First-principles data

Task: estimate the DFT-PBEsol result for a neutral interstitial C atom in La8Ge5As [I-4] (28-atom simulation cell).
Answer: density of states within about 0.4 eV of the Fermi energy 0.616 states/eV per atom

Q: What does hybrid DFT (HSE06) give for YLa4Se5 [I4/mmm]?
A: The density of states within about 0.4 eV of the Fermi energy is 0.434 states/eV per atom.

Q: What does DFT (LDA) give for cadmium dichloride [R-3m]?
A: The effective mass of electrons is 0.34 m_e.

Q: What does HSEsol give for GaSiO3(10-11) [P-31m] (slab thickness = 10.1 Å)?
A: The calculated direct band gap is 4.708 eV.